Q: What does r²SCAN+rVV10 give for the band of the torsion of NH2 bonded to Mo (one mode per cell) at the reacting site after the step N-MoCl4* + NH3 → N-MoCl3(NH2)* + HCl (earlier: MoCl5 binds at N-H and loses Cl as HCl; one surface proton had also moved) on β-Si3N4(0001) with 6.0 NH2 and 6.0 NH per nm² (1.5 nm² cell) (remark: not checked against measurements; the product may have lower forms; less sure, as it couples to atoms that were held)?
A: The infrared intensity (per cell, field normal to the surface) is 1.2 km/mol.

Q: What does ωB97M-V/SMD//B3LYP-D4 give for aqueous hydrolytic cleavage of Si-N in SiF2-NH within the SiF2NH(SiH2NH) ring, a model for silicon nitride (3 further explicit waters, in pure water, associative path) (remark: this method missed its lab check)?
A: The Gibbs energy of the reactant complex relative to the separated reactants (25 °C) is 23.7 kJ/mol, the Gibbs energy of the first transition state relative to the separated reactants (Si-O forms, 25 °C) is 25.5 kJ/mol, the Gibbs energy of the first intermediate relative to the separated reactants (adduct, 25 °C) is 23.6 kJ/mol, the Gibbs energy of the second transition state relative to the separated reactants (3 H transfers, 25 °C) is 27.6 kJ/mol, the Gibbs energy of the second intermediate relative to the separated reactants (adduct, 25 °C) is -72.1 kJ/mol and the Gibbs energy of the third transition state relative to the separated reactants (Si-N breaks, 25 °C) is -70.8 kJ/mol.

Task: estimate the B3LYP-D4/C-PCM with no outer waters result for the water-solvated [Sn(NO3)(OH)(H2O)] complex (roughly pyramidal, with the ion at the apex, singlet, ligand bound by 2 O; ligand, in any protonation state: nitrate).
Answer: O-H bond length of the most positive H 0.973 Å, zero-point energy 135.4 kJ/mol and coordination number of Sn 4

Task: estimate the HSE06 on r²SCAN+rVV10 geometries result for GaN, layered hexagonal, buckling suppressed by constraint, cation-site dopants Zn (25%) and Mo (8.33%) (stress-free, one quasi-random Ga32Zn12Mo4N48 cell) (remark: not checked against measurements; an electronic state is unsure).
Answer: highest filled level relative to the wurtzite phase's (aligned at the anions) -0.19 eV and lowest empty level relative to the wurtzite phase's (aligned at the anions) -0.05 eV

Task: estimate the r²SCAN on rescaled PBEsol geometries result for a free-standing [110] nanowire (d = 0.87 nm) of nickel (Fm-3m, no. 225) (14 atoms per repeat, 300 K, current along the wire) (remark: not checked against measurements).
Answer: ballistic conductance 13.0 G₀, ballistic conductance per cross-sectional area 1.68 ×10¹⁵ S/m², ratio to the bulk's ballistic conductance per area 0.992, ratio to the bulk's conductivity (at the same constant relaxation time) 1.08 and share of the ballistic conductance in the majority spin channel 38 %

Task: estimate the RPBE//rev-vdW-DF2 result for the dissociation of adsorbed HCHO into CH2* and O* on Ru(0001) bearing 2.9 trimethylenemethane per nm² (1.02 nm² cell, tmm: trimethylenemethane) (remark: any barrier to entering the layer is left out).
Answer: energy of the transition state relative to the gas-phase reactant 1.32 eV

Task: estimate the transition-state theory on PBEsol result for a single Ir adatom at a close-packed step of Nb(110) (remark: the same calculation in r2SCAN+rVV10 missed its lab check on barriers; the adatom is metastable, as it's lower once it enters or rearranges the surface; the prefactor is assumed, and may be tenfold off).
Answer: rate per path of descending the step by exchange (25 °C) 260000 s⁻¹, rate per path of descending the step by exchange (100 °C) 5.7e+06 s⁻¹, rate per path of descending the step by exchange (250 °C) 1.9e+08 s⁻¹ and rate per path of descending the step by exchange (400 °C) 1.3e+09 s⁻¹

Q: What does ωB97X-D3(BJ) give for the gas-phase ligand-exchange reaction ZrHF3 + BH3 → ZrH2F2 + BH2F?
A: The reaction entropy at 298 K and 1 bar is 15.0 J/(mol K) and the zero-point contribution to the reaction enthalpy is 0.1 kJ/mol.